{"formula": "near-interface P_Si in the SiO2/Si(001) system", "case": "depth in Si = 2.7 Å, relative to interface 1", "xc": "HISS", "remark": "one site in one model; one charge is only metastable; includes a wider rearrangement of the stack; the same calculation in HSE06 missed its lab check", "(0/-1) charge transition level above the Si VBM [eV]": 1.55}